First-principles data

short-circuited Al(111)/ZrO2(001)/Al(111) capacitor with a polar Pca2_1 film, 8 cation planes thick, fcc Al strained to fit the film, abrupt single-domain model, polarization counted from cubic fluorite by HSE06 band edges on the r2SCAN+rVV10 line-up (remark: this method missed its lab check; the electrode is strained by up to 6.5%) => Schottky barrier for electrons Φ_Bn (P away from the contact) 1.79 eV, electron SBH at the interface on the head side of the polarization vector 1.86 eV, E_F − E_V at the interface that the polarisation points away from 3.72 eV, hole barrier height for polarization directed toward the interface 3.65 eV
intermediate in the aqueous cleavage of the Si-N bond of Si(NH2)3-NH2 (a cluster model of silicon nitride) by H2F3⁻, 3 further explicit waters, etchant at 1 mol/L, associative path; at this point: adduct by B3LYP-D4/C-PCM => internuclear distance of the scissile Si–N bond to the leaving group 2.007 Å, silicon–fluorine distance in the new bond 1.723 Å, angle between the newly formed bond and the leaving-group bond 179 °
OH-terminated hexagonal La2O3(0001) at a coverage of 10.0 OH nm⁻², inhibitor layer of aniline (bound by aniline + OH* → C6H6N* + H2O), 1.20 nm² cell, 0.8 molecules per nm² by r2SCAN+rVV10 (remark: sensitive to the site; the slab has a lower form) => top of the occupied states of the slab on the absolute (vacuum) energy scale -4.57 eV, conduction band minimum of the slab relative to vacuum -1.21 eV
Cu interstitial in a-Al2SiO5, charge 0, mean over cells' lowest sites by r2SCAN+rVV10 on r2SCAN geometries (remark: not checked against measurements; a learned potential made the glass) => formation energy in the Cu-rich limit (bulk Cu reference) 2.67 eV, solution energy relative to an isolated Cu atom -1.46 eV
corundum (Al2O3), chlorine–germanium complex (Cl_O–Ge_Al), charge 0, atom: Al with 5 O at 1.79 to 2.01 Å and 1 Cl at 2.13 Å, 2.1 Å from the defect by PBEsol ΔSCF on r2SCAN geometries (remark: such values missed their lab check, which had only other elements) => binding-energy shift of the Al 2p photoemission peak from its position in the defect-free material -0.01 eV
Fe-doped tetragonal (P42/nmc) HfO2 with Fe on 6.25% of cation sites and compensating vacancies on 1.56% of O sites, stress-free, one quasi-random Hf30Fe2O63 cell by r2SCAN+rVV10 (remark: not checked against measurements; the tetragonal cell is distorted, and is tetragonal only on average) => tr(ε_∞)/3 4.79
O at the asymmetric 33.6° grain boundary (-2 -13 5)/(-3 -3 2) (Σ33) in bcc Mo, lowest arrangement found, 2.86 solute atoms per nm² by RPBE (remark: not checked against measurements) => Ē_seg per solute atom from the most stable bulk Mo site, negative if bound -2.65 eV
Mo adatom on free-standing graphene with a H-passivated six-atom pore (one ring missing), one H on each of the 6 rim atoms by rev-vdW-DF2 on r2SCAN+rVV10 geometries (remark: not checked against measurements; assumes that the spin changes freely) => energy barrier for passing through the monolayer from the landing site 2.42 eV